Simulation summary

According to HSE06 on r2SCAN geometries, interstitial Ni at the Ga-core 90° Lomer dislocation in gallium monoarsenide (No. 216) (Burgers vector 1/2⟨110⟩, line along ⟨110⟩, glide plane (001), core structure: 5/7 ring, one defect per 16.0 Å of line) (remark: the same calculation in r2SCAN missed its lab check in Si; may be much too strong, as the cell's other dislocations add to the shear; includes the potential of a charged line, which depends on the cell; the crystal between the cell's cores is strongly sheared) has a defect–dislocation interaction energy, attraction counted as positive, Fermi energy 0.28 eV above the valence band edge of 0.70 eV and a defect–dislocation interaction energy, attraction counted as positive, Fermi energy 0.69 eV above the valence band edge of 0.61 eV.
At the dielectric-dependent r2SCAN hybrid on r2SCAN geometries level, interstitial vanadium atom at the Frank partial dislocation bounding an extrinsic stacking fault in elemental silicon (No. 227) (Burgers vector 1/3⟨111⟩, line along ⟨110⟩, fault plane (111), core structure: 5/7 ring, with every atom fourfold, one defect per 15.4 Å of line) (remark: the same calculation in r2SCAN missed its lab check) shows a segregation energy from the bulk (charge state +1) to the dislocation core (charge state 0), Fermi level at mid-gap, sign chosen so that positive means attraction of 0.57 eV.
According to r²SCAN, copper interstitial at the P-core 30-degree Shockley partial in gallium monophosphide (No. 216) (Burgers vector 1/6⟨112⟩, line along ⟨110⟩, glide plane (111), core structure: glide set, with its core atoms paired along the line, one defect per 15.4 Å of line) (remark: this method missed its lab check in Si; includes the potential of a charged line, which depends on the cell) has a segregation energy from the bulk (charge state +1) to the dislocation core (charge state -1), Fermi level at mid-gap, sign chosen so that positive means attraction of 1.69 eV, a dislocation binding energy of the defect with charge +1, positive if attractive of 0.14 eV and a dislocation binding energy of the defect with charge -1, positive if attractive of 3.24 eV.
At the r²SCAN level, interstitial N atom at an edge-type threading dislocation (a-type) in aluminium nitride (No. 186) (Burgers vector 1/3⟨11-20⟩, line along [0001], glide plane (1-100), core structure: 4 ring, one defect per 10.0 Å of line) (remark: this method missed its lab check in Si; may include the metastable core's own relaxation) shows a defect–dislocation interaction energy, attraction counted as positive, Fermi energy 0.56 eV above the valence band edge of 4.10 eV and a defect–dislocation interaction energy, attraction counted as positive, Fermi energy 3.09 eV above the valence band edge of 5.35 eV.
At the GGA-PBEsol level, the Pt monovacancy at a 1/2⟨110⟩ dislocation whose line makes an angle of 60° with its Burgers vector in platinum (No. 225) (b = 1/2⟨110⟩, ξ ∥ ⟨110⟩, (111) glide plane, defect repeated periodically every 8.3 Å along the line) (remark: the same calculation in r2SCAN missed its lab check in other metals) shows a binding energy to the dislocation (positive = attractive) of 0.11 eV.
At the HSE06 on r2SCAN geometries level, C substituting for As at the Al core of a 90° Shockley partial in aluminium arsenide (No. 216) (Burgers vector 1/6⟨112⟩, line along ⟨110⟩, glide plane (111), core structure: glide set, with the double-period reconstruction, one defect per 16.1 Å of line) (remark: the same calculation in r2SCAN missed its lab check in Si; includes the potential of a charged line, which depends on the cell) shows a segregation energy from the bulk (charge state -1) to the dislocation core (charge state +1), Fermi level at mid-gap, sign chosen so that positive means attraction of 0.75 eV and a dislocation binding energy of the defect with charge -1, positive if attractive of 0.05 eV.
According to GGA-PBEsol, substitutional Sc (W site) at the mixed-character 1/2⟨111⟩ dislocation with 71° between line and Burgers vector in wolfram (No. 229) (b = 1/2⟨111⟩, ξ ∥ ⟨111⟩, (110) glide plane, defect repeated periodically every 8.2 Å along the line) (remark: the same calculation in r2SCAN missed its lab check) has a binding energy to the dislocation (positive = attractive) of 0.71 eV.
According to r²SCAN, zinc interstitial at the Sb-core 30-degree Shockley partial in gallium(III) antimonide (No. 216) (Burgers vector 1/6⟨112⟩, line along ⟨110⟩, glide plane (111), core structure: glide set, with its core atoms paired along the line, one defect per 17.3 Å of line) (remark: this method missed its lab check in Si) has a defect–dislocation interaction energy, attraction counted as positive, Fermi energy 0.09 eV above the valence band edge of 1.11 eV and a defect–dislocation interaction energy, attraction counted as positive, Fermi energy 0.36 eV above the valence band edge of 1.11 eV.
According to HSE06 on r2SCAN geometries, Cd on Ga's site at the perfect basal screw dislocation in GaN (P63mc) (Burgers vector 1/3⟨11-20⟩, line along ⟨11-20⟩, core structure: shuffle set, in the middle of a six-membered ring, one defect per 12.7 Å of line) (remark: the same calculation in r2SCAN missed its lab check in Si) has a dislocation binding energy of the defect with charge -1, positive if attractive of 1.12 eV and a dislocation binding energy of the defect with charge 0, positive if attractive of 1.60 eV.
At the r²SCAN level, a vacant In site at the In-core Lomer edge dislocation in indium monophosphide (No. 216) (Burgers vector 1/2⟨110⟩, line along ⟨110⟩, glide plane (001), core structure: 5/7 ring, one defect per 16.7 Å of line) (remark: this method missed its lab check in Si; may be much too strong, as the cell's other dislocations add to the shear; includes the potential of a charged line, which depends on the cell; the crystal between the cell's cores is strongly sheared; a neighbour fills the vacancy at the core or in the bulk) shows a defect–dislocation interaction energy, attraction counted as positive, Fermi energy 0.37 eV above the valence band edge of 2.34 eV and a defect–dislocation interaction energy, attraction counted as positive, Fermi energy 0.61 eV above the valence band edge of 2.34 eV.
According to r²SCAN, Co on an interstitial site at the Shockley partial with a 30° angle between Burgers vector and dislocation line in germanium (No. 227) (Burgers vector 1/6⟨112⟩, line along ⟨110⟩, glide plane (111), core structure: glide set, with its core atoms paired along the line, one defect per 16.1 Å of line) (remark: this method missed its lab check in Si) has a dislocation binding energy of the defect with charge +1, positive if attractive of 0.45 eV and a dislocation binding energy of the defect with charge 0, positive if attractive of 0.71 eV.
According to HSE06 on r2SCAN geometries, C on Si's site at the threading edge (a-type) dislocation in SiC (P63mc) (4H polytype, Burgers vector 1/3⟨11-20⟩, line along [0001], glide plane (1-100), lowest core structure found, one defect per 10.1 Å of line) (remark: the same calculation in r2SCAN missed its lab check in Si; the core shifts or is rebuilt, so it depends on the defects' spacing; may not be converged with the cell's size; a better reconstructed core would probably bind less) has a dislocation binding energy of the defect with charge 0, positive if attractive of 4.18 eV.
According to r²SCAN, Zn-site Cd at a full basal ⟨a⟩ screw dislocation in zinc monoxide (No. 186) (Burgers vector 1/3⟨11-20⟩, line along ⟨11-20⟩, core structure: shuffle set, in the middle of a six-membered ring, one defect per 12.9 Å of line) (remark: this method missed its lab check in Si) has a dislocation binding energy of the defect with charge 0, positive if attractive of 0.53 eV.
At the dielectric-dependent r2SCAN hybrid on r2SCAN geometries level, substitutional P on the B site at the P-core 30° Shockley partial in boron monophosphide (No. 216) (Burgers vector 1/6⟨112⟩, line along ⟨110⟩, glide plane (111), core structure: glide set, with its core atoms paired along the line, one defect per 12.8 Å of line) (remark: the same calculation in r2SCAN missed its lab check in Si) shows a segregation energy from the bulk (charge state +2) to the dislocation core (charge state 0), Fermi level at mid-gap, sign chosen so that positive means attraction of 0.94 eV.
At the r2SCAN on PBEsol geometries level, platinum replacing rhodium at the pure edge (1/2)⟨110⟩ dislocation in elemental rhodium (No. 225) (b = 1/2⟨110⟩, ξ ∥ ⟨112⟩, (111) glide plane, defect repeated periodically every 9.3 Å along the line) (remark: this method missed its lab check in other metals) shows a binding energy to the dislocation (positive = attractive) of 0.13 eV.
According to HSE06 on r2SCAN geometries, Sb-site Si in the core of the 30° Sb-core Shockley partial in aluminium antimonide (No. 216) (Burgers vector 1/6⟨112⟩, line along ⟨110⟩, glide plane (111), core structure: glide set, with its core atoms paired along the line, one defect per 17.5 Å of line) (remark: the same calculation in r2SCAN missed its lab check in Si; includes the potential of a charged line, which depends on the cell) has a defect–dislocation interaction energy, attraction counted as positive, Fermi energy 0.14 eV above the valence band edge of 0.40 eV and a defect–dislocation interaction energy, attraction counted as positive, Fermi energy 1.01 eV above the valence band edge of 0.40 eV.
According to r²SCAN, Ag_i at the Cd-core interstitial-type Frank partial in cadmium(II) telluride (No. 216) (Burgers vector b = 1/3⟨111⟩, dislocation line ∥ ⟨110⟩, stacking fault plane (111), most stable core found, defect spacing along the line 18.5 Å) (remark: this method missed its lab check in Si; includes the potential of a charged line, which depends on the cell) has a dislocation binding energy of the defect with charge +1, positive if attractive of 0.69 eV.
At the RPBE on PBEsol geometries level, substitutional V on the Zr site at a prismatic ⟨a⟩ edge dislocation in zirconium (No. 194) (slip vector 1/3⟨11-20⟩, slip plane (1-100), dislocation line parallel to [0001], linear defect density 1 per 10.2 Å) (remark: the same calculation in r2SCAN missed its lab check in other metals) shows a binding energy to the dislocation (positive = attractive) of 0.66 eV.
At the HSE06 on r2SCAN geometries level, Co dopant at an C lattice site, 1/2⟨110⟩{001} Lomer edge dislocation, in carbon (No. 227) (Burgers vector 1/2⟨110⟩, line along ⟨110⟩, glide plane (001), core structure: 5/7 ring, one defect per 10.1 Å of line) (remark: the same calculation in r2SCAN missed its lab check in Si; the crystal between the cell's cores is strongly sheared) shows a segregation energy from the bulk (charge state 0) to the dislocation core (charge state -1), Fermi level at mid-gap, sign chosen so that positive means attraction of 5.40 eV, a dislocation binding energy of the defect with charge +1, positive if attractive of 3.41 eV, a dislocation binding energy of the defect with charge 0, positive if attractive of 4.95 eV, a dislocation binding energy of the defect with charge -1, positive if attractive of 6.02 eV and a dislocation binding energy of the defect with charge -2, positive if attractive of 6.46 eV.